{"compound": "monoclinic O4SiSr2", "system": "substitutional carbon on the oxygen site (CO), reduced coordinates (0.35, 0.23, 0.82), position 4e", "method": "r2SCAN with HSE06 band edges", "remark": "further charges may be stable", "trap level Et − Ev (-1/-2) [eV]": 4.64, "trap depth Ec − Et (-1/-2) [eV]": 1.69}